DFT results

HfSnF6 in Fm-3m, No. 225 by r2SCAN -> net spin moment 0.00 μB per atom
RbFeSi2O6 in P1, No. 1 by r2SCAN+U -> net spin moment 0.00 μB per atom
Sc2CBi in P6_3/mmc, No. 194 by r2SCAN -> net spin moment 0.00 μB per atom
PrSmMg2Ag4 in P4/mmm, No. 123 by PBE (remark: 4f moments left out) -> net spin moment 0.00 μB per atom
PbO in Fm-3m by r2SCAN -> net spin moment 0.00 μB per atom
Li8SnB in R-3m, No. 166 by PBE -> net spin moment 0.00 μB per atom
Cs2CrF5 in P4/mmm, No. 123 by HSE06 -> net spin moment 0.00 μB per atom
LaIrSi2 in Cmcm by r2SCAN -> net spin moment 0.00 μB per atom
Tl3Fe2Cl9 in P-3m1, No. 164 by r2SCAN+U+rVV10 -> net spin moment 0.00 μB per atom
Ag2ZnSnS4 in I-42m by PBE -> net spin moment 0.00 μB per atom
CsTiF4 in P4/mmm, No. 123 by PBEsol (remark: the magnetic order is undecided) -> net spin moment 0.17 μB per atom
chalcopyrite CuAlS2 in I-42d by r2SCANh -> net spin moment 0.00 μB per atom
Ca4Fe4O11 in Pm, No. 6 by r2SCAN -> net spin moment 0.00 μB per atom
Ca9Mn7Tc16O48 in R3, No. 146 by r2SCAN -> net spin moment 0.44 μB per atom
Hf3Ti2Si3 in P63/mcm by r2SCAN -> net spin moment 0.00 μB per atom
potassium tetrachloropalladate(II) in I4/mmm, No. 139 by r2SCAN+rVV10 -> net spin moment 0.00 μB per atom